{"compound": "Sc5CS4", "space_group": "I4/m", "method": "r2SCAN meta-GGA", "volume [A^3/atom]": 16.8}
{"compound": "Bi3NbO7", "space_group": "C2221", "method": "HSE06 hybrid DFT", "volume [A^3/atom]": 14.8}